Calculated properties

1. Al(N(CH3)2)F2(ad) dissociation to Al(N(CH3)2)F(ad) + F(ad) over Ni2Al3(10-11) (Al termination): optB88-vdW//rev-vdW-DF2 (remark: this method puts whole depositions too far uphill) surface reaction energy ΔE, each adsorbate in its own cell 0.41 eV
2. zinc-blende ZnS(110), with one H2S for each top Zn, a third of them split into SH and H, band of the rock of SH2 bonded to Zn (mixed with the wag of SH2 bonded to Zn; the higher in wavenumber of 2 such; one mode per cell) at the reacting site after the step S-H* + HfCl4 → S-HfCl3* + HCl, 1.2 nm² cell: rev-vdW-DF2 (remark: the product may have lower forms) harmonic frequency ω 635 cm-1
3. TaN (P-62m), Cd on Ta's site, the lowest of the inequivalent sites, rich limits set by the pure elements or spontaneous vacancies, ignoring other compounds: PBEsol on r2SCAN geometries (remark: not checked against measurements; may not be converged with the cell's size) dissolution energy of Cd from bulk Cd (Ta-rich) 4.17 eV, dissolution energy of Cd from bulk Cd (N-rich) 1.48 eV
4. zinc-blende Si0.5Ge0.5 (F-43m), Zn interstitial (Zn_i), an ordered alloy, charge +1, spin 1/2, about Td symmetry, nucleus: Zn with 4 Si at 2.50 Å and 6 Ge at 2.83 Å, part of the defect and with the most spin: r2SCAN on HSE06 geometries quadrupole coupling constant of ⁶⁷Zn 0.00 MHz, N↑ − N↓ in the atom's Voronoi cell 0.209 electrons